Simulation summary

We ran PBEsol on LiLa<sub>2</sub>CuO<sub>2</sub>S<sub>2</sub> (P-4m2, tetragonal) and found that its m<sub>h</sub>* (harmonic average over directions) is 0.726 mₑ, its Voigt–Reuss–Hill shear modulus is 46.33 GPa, its E<sub>Hill</sub> is 117.4 GPa, its elastic stiffness constant C<sub>11</sub> is 175.3 GPa and its elastic stiffness constant C<sub>12</sub> is 42.90 GPa.
When Rb2InBiBr6 (Fm-3m) is calculated with r2SCAN, the m<sub>h</sub>* (harmonic average over directions) is 0.071 mₑ and the median energy of optical transitions is 2.760 eV.